Simulation summary

[DFT-LDA] AuCa2Pt (Fm-3m, cubic), neutral point defect N(i), cell size N_atoms = 32: DOS near E_F (about ±0.4 eV) = 0.409 states/eV per atom
[r2SCAN meta-GGA] Hf3S7SeTa (P3m1, trigonal) (remark: doubtful): DOS near E_F (about ±0.4 eV) = 0.211 states/eV per atom
[DFT (PBEsol)] AsBaPPd2 (I4/mmm, tetragonal): DOS near E_F (about ±0.4 eV) = 0.434 states/eV per atom
[OFR2] CuNi4Sc (F-43m, cubic), neutral point defect V(Sc), cell size N_atoms = 24: DOS near E_F (about ±0.4 eV) = 1.021 states/eV per atom
[r2SCAN meta-GGA] Sr2Pt3AuGa4 (C222): DOS near E_F (about ±0.4 eV) = 0.449 states/eV per atom
[DFT (PBEsol)] In3Sc12Zn (P4/mmm, tetragonal), point defect Mg(In) (site 2 of 2), 1 out of 6: DOS near E_F (about ±0.4 eV) = 1.422 states/eV per atom
[DFT (PBEsol)] MoN3Ti2 (P4/mmm, tetragonal): DOS near E_F (about ±0.4 eV) = 0.737 states/eV per atom
[HSEsol] MoIr2 (Pnma): DOS near E_F (about ±0.4 eV) = 0.365 states/eV per atom
[r2SCAN meta-GGA] Al3CdP2Ti12 (P-6, hexagonal): DOS near E_F (about ±0.4 eV) = 0.912 states/eV per atom, mixing enthalpy with respect to P-62m Ti6Cd2P and P-62m Ti6Al2P = 4.667 meV atom⁻¹
[r2SCAN meta-GGA] C7NNb2Ti8 (P1, triclinic), short dopant–dopant distance: DOS near E_F (about ±0.4 eV) = 0.360 states/eV per atom, defect–defect interaction energy (negative if attractive) = 0.027 eV
[HISS] B8ScV3 (P6/mmm, hexagonal), neutral point defect Vac(B) (site 2 of 2), cell size N_atoms = 48: DOS near E_F (about ±0.4 eV) = 0.227 states/eV per atom
[HSE06 hybrid DFT] Ca6IrAg5 (C2/m), Pd substituting for Ag (next to 8 Ca), 1 in 15: DOS near E_F (about ±0.4 eV) = 0.424 states/eV per atom
[HSE06 hybrid DFT] C6Ti5Zr (P4/mmm, tetragonal): DOS near E_F (about ±0.4 eV) = 0.105 states/eV per atom
[r²SCAN+D3(BJ)] Nb2Pt3S8Se2 (P-3m1, trigonal), point defect As(Se), 1 out of 6: DOS near E_F (about ±0.4 eV) = 0.338 states/eV per atom
[r2SCAN meta-GGA] Co2Np (Fd-3m, cubic), point defect La(Np), La doping level: 25% (remark: doubtful: the cells may be in different spin or electronic states, so their differences needn't come from the stated change): DOS near E_F (about ±0.4 eV) = 1.305 states/eV per atom, spin polarisation in the vicinity of the Fermi level = -43.86 %, net magnetic moment of the simulation cell (spin only) = 1.712 μB, highest spin moment of any atom = 3.643 μB
[r²SCAN+SOC] AlPt5 (P4/mmm, tetragonal): DOS near E_F (about ±0.4 eV) = 0.887 states/eV per atom
[DFT-LDA] GeTe2Y3 (P-3m1, trigonal): DOS near E_F (about ±0.4 eV) = 0.345 states/eV per atom
[r²SCAN+SOC] LaPdSn (Pnma, orthorhombic): DOS near E_F (about ±0.4 eV) = 0.657 states/eV per atom
[HSE06 hybrid DFT] ordered Ta0.5Nb0.5W3 (Cmmm, orthorhombic), neutral point defect V(Nb), cell size N_atoms = 32: DOS near E_F (about ±0.4 eV) = 0.412 states/eV per atom
[DFT (PBEsol)] AlNb2W12 (I4/m, tetragonal): DOS near E_F (about ±0.4 eV) = 0.564 states/eV per atom, Hill shear modulus = 124.0 GPa, Hill-averaged Young's modulus = 324.6 GPa, second-order elastic constant C11 = 446.7 GPa, second-order elastic constant C12 = 203.6 GPa, second-order elastic constant C13 = 194.7 GPa
[DFT (PBEsol)] AgNbS4Ta, neutral point defect Ag(Nb) in a sheet, cell size N_atoms = 28: DOS near E_F (about ±0.4 eV) = 0.442 states/eV per atom
[WC] Ba2FeO6Ru (Fm-3m, cubic), point defect Ir(Fe), 1 out of 4 (remark: not the ground state; doubtful: the cells may be in different spin or electronic states, so their differences needn't come from the stated change): DOS near E_F (about ±0.4 eV) = 0.401 states/eV per atom, spin polarisation in the vicinity of the Fermi level = 17.87 %, net magnetic moment of the simulation cell (spin only) = 20.32 μB
[HSE03] HfN6Ta5 (P-3m1, trigonal), neutral point defect V(N) (site 1 of 3), cell size N_atoms = 48: DOS near E_F (about ±0.4 eV) = 0.271 states/eV per atom
[HSE06 hybrid DFT] GeSi5VW2 (I4mm, tetragonal): DOS near E_F (about ±0.4 eV) = 0.203 states/eV per atom
[DFT (PBEsol)] CRu2YZn2 (P4/mmm, tetragonal): DOS near E_F (about ±0.4 eV) = 0.474 states/eV per atom
[HSEsol] Al4C6HfZr2 (R-3m, rhombohedral), neutral point defect V(C) (next to 3 Al and 3 Zr), cell size N_atoms = 52: DOS near E_F (about ±0.4 eV) = 0.118 states/eV per atom
[r2SCAN meta-GGA] C2N2TaZr3 (R-3m, rhombohedral): DOS near E_F (about ±0.4 eV) = 0.290 states/eV per atom
[BEEF-vdW] P2Pd8Zn3 (Cmmm, orthorhombic): DOS near E_F (about ±0.4 eV) = 0.274 states/eV per atom
[r²SCAN-L] Sc8Sn3GeSe4 (R-3m): DOS near E_F (about ±0.4 eV) = 0.385 states/eV per atom
[r²SCAN+SOC] BaCu2P2 (P4/nmm, tetragonal), neutral point defect H(i), cell size N_atoms = 30: DOS near E_F (about ±0.4 eV) = 0.302 states/eV per atom
[HSE06 hybrid DFT] CGeSi3 (R3m, rhombohedral): DOS near E_F (about ±0.4 eV) = 0.048 states/eV per atom
[r2SCAN meta-GGA] LaNiO4Sr (Cmcm, orthorhombic), point defect Zr(La), 1 out of 4: DOS near E_F (about ±0.4 eV) = 0.080 states/eV per atom, spin polarisation in the vicinity of the Fermi level = 86.28 %, net magnetic moment of the simulation cell (spin only) = 5 μB, highest spin moment of any atom = 1.395 μB